Computed values

Formula	Symmetry	Functional	Formation energy [eV/atom]
Zr3PtCu2Zn3	P-62m	TM	-0.39
BaSnO3	R-3	PBEsol	-2.22